| Crystal | System | Theory | Remark | Result |
|---|---|---|---|---|
| aqueous GeH3-SnH3 + HF reaction (Ge–Sn cleavage, GeSn cluster model) | extra explicit H2O: 3, etchant: 1 mol/L, pathway: direct, no adduct | ωB97M-V/SMD//B3LYP-D4 | this method missed its lab check | gas-phase electronic energy component of the Gibbs free energy of activation at 25 °C 121.0 kJ mol⁻¹; continuum solvation contribution to the Gibbs energy of activation at 25 °C -14.2 kJ mol⁻¹; ZPE correction to the activation free energy at 25 °C -7.7 kJ mol⁻¹; thermal enthalpy part of the Gibbs energy barrier at 25 °C 2.2 kJ mol⁻¹; entropic contribution (−TΔS‡) to the Gibbs free energy of activation at 25 °C 42.1 kJ mol⁻¹ |
| IrCl(CO)2/IrSi(011), Si-terminated, axes b < a < c | - | rev-vdW-DF2 | - | shortest adsorbate-to-substrate Ir–Si bond distance 2.27 Å; d_min(Ir_ads-Ir_surf) 2.78 Å; shortest adsorbate-to-substrate Cl–Si bond distance 2.18 Å; max. Ir-C bond length (adsorbate) 1.90 Å; C–O bond distance in the adsorbate 1.15 Å; Ir–Cl bond distance in the adsorbate 2.71 Å |
| low-density amorphous InGaZnO4 (4.75 g/cm³) | In atom (bonded to 5 O; 3.78 Å from the defect) at an O vacancy holding one H (charge +1; as H on metal; the missing O was bonded to 2 In and 1 Ga; nearest metals Ga at 1.8 Å, In at 2.3 Å, In at 2.4 Å, Ga at 3.3 Å and Zn at 3.4 Å) | r²SCAN | not checked against measurements; a learned potential made the glass; without the cell's charged background, about 0.2 eV higher per unit of positive charge; with the core hole its sign may differ | ΔEB(In 1s, initial state) with respect to the pristine-film In average 0.36 eV; ΔEB(In 1s, initial state) with respect to the same site in the defect-free cell 0.38 eV |
| regular Al–O bond near the interface between amorphous InGaZnO4 and amorphous Al2O3 on top of it | 0.1 Å into the amorphous InGaZnO4 from interface 1, total charge 0, reaction: Al-O + H2 → Al-H + H-O | r²SCAN+rVV10 | one path at one site in one model; the bonds that change differ from those named; not checked against measurements | EFS − EIS 1.67 eV |